Computed values

According to r²SCAN+rVV10, an unsupported (111) nanosheet comprising 3 cationic layers of orthorhombic Pca21-HfO2 (polarization along c, per 45 Å² cell: 4 H2O on each side, 1 H⁺ removed from the positive side and added to the negative side) (remark: the same calculation in HSE06 missed its lab check; some molecules are loosely bound and turn easily; sensitive to the arrangement of H; the k-mesh can miss a band edge) has a bulk-referenced ionization potential of the positively polarized surface of 6.19 eV and an ionisation potential from the bulk valence band maximum at the negatively polarised face of 5.32 eV.
According to one-shot HSE06 on r²SCAN+rVV10 orbitals and geometries, a free-standing (010) film of 4 cation layers cut from antipolar orthorhombic (Pbca) Hf0.5Zr0.5O2 (indexed on a 10.0 × 5.2 × 5.1 Å cell, Hf and Zr in alternate planes, bare) (remark: not checked against measurements; the k-mesh can miss a band edge) has an energy from the valence band maximum to the vacuum level (average of both surfaces) of 8.93 eV, a mean electron affinity of the two faces of 4.00 eV and a calculated E_g (counting any surface states) of 4.93 eV.